{"compound": "Fe2OsB3", "space_group": "R32, #155", "method": "PET-OMat-S (machine-learned potential)", "average volume per atom [Å³/atom]": 9.0}